crystal; space group; functional; result
LiVO(PO4); P-1; r2SCAN+U shifted to the HSE06 gap; "589 nm refractive index for polarization 33° off the c-axis 1.82; index of refraction at 39° to the a-axis for a wavelength of 589 nm 1.82; refractive index at 589 nm in a direction 5° from the b axis 2.05"
PdFe₂Nb₈Sb₄; I4̄2m; r2SCAN meta-GGA; heat of formation -0.27 eV per atom
Cs2Li4BiSb; Pmm2; r2SCAN+rVV10 shifted to the HSE06 gap; "long-wavelength refractive index 2.55; high-frequency dielectric constant ε∞ 6.49; RI at 589 nm 3.21; Δn(λ → ∞) 0.043; birefringence at 589 nm 0.309; threshold energy for direct absorption of 1 per micrometer 1.78 eV"
Hf8Zn2C3N3; P-3m1; r2SCAN meta-GGA; "reflectivity at 450 nm 43 %; reflectivity at 550 nm 49 %; reflectivity at 633 nm 56 %; reflectivity at 650 nm 57 %"
Ti4Nb2Ga3C3; C2/c; r2SCAN meta-GGA; "Ti–C nearest-neighbor distance 2.11 Å; Nb–C nearest-neighbor distance 2.15 Å; Ti–Ga nearest-neighbor distance 2.80 Å"
Sr2InTaO6; I4/m; r2SCAN shifted to the HSE06 gap; "long-wavelength refractive index 1.97; high-frequency dielectric constant ε∞ 3.87; RI at 589 nm 2.00; Δn(λ → ∞) 0.016; birefringence at 589 nm 0.017; νd 40"
Mg2NiAl3; P63/mmc; r2SCAN meta-GGA; B0 90 GPa
TiW; Cmmm; r2SCAN meta-GGA; "electric field gradient Vzz at Ti -3.79 ×10²¹ V/m²; Ti quadrupolar asymmetry parameter ηQ 0.53; abs(CQ) for Ti 22.6 MHz; position of the highest-frequency peak in the titanium NQR spectrum 4.71 MHz; electric field gradient Vzz at W 18.7 ×10²¹ V/m²; W quadrupolar asymmetry parameter ηQ 0.72"